Compound & Case & Functional & Remark & Result \\
\hline
N out-diffusion at the Cu(110) surface & 1.8 N atoms/nm², from its most stable site up to 2.15 Å deep to that on the surface & RPBE on rescaled rev-vdW-DF2 geometries & the same calculation in rev-vdW-DF2 missed its lab check; a host atom moved far off its site & overall barrier (without zero-point energy) 0.05 eV \\
α-AlF$_3$(01-12), 5c site & ligand transfer F* + SiCl(CH3)3 → Cl* + SiF(CH3)3, which hands Cl to a top Al atom (originally bonded to 5 F), 1.92 nm² cell & rev-vdW-DF2//r2SCAN+rVV10 & r2SCAN+rVV10 missed its lab check on barriers; a more strongly bound state lies off this path; the ligand ends on another atom & overall barrier (largest rise from any state to a later one, desorption included) 0.96 eV \\
outward diffusion of O at the Si-terminated TaSi2(10-12) surface & the most weakly bound atom of an adsorbed layer of 9.8 O atoms/nm² (10 per cell), with the others left on the surface, from its most stable site up to 2.15 Å deep to that on the surface & BEEF-vdW on rescaled rev-vdW-DF2 geometries & not checked against measurements; a whole plane shifted sideways, so it may depend on the slab's size & overall barrier (without zero-point energy) 2.48 eV \\
hydroxylated β-Ga$_2$O$_3$(010) with a terminal-OH coverage of 5.8 per nm² and a bridging-OH coverage of 5.8 per nm² & reaction O-H* + SnCl4 → O-SnCl3* + HCl (first ligand exchange), 1.37 nm² cell & rev-vdW-DF2//r2SCAN+rVV10 & r2SCAN+rVV10 missed its lab check on barriers; the path ends above the lowest product, and the step's own rise may be far lower & overall barrier (largest rise from any state to a later one, desorption included) 1.24 eV \\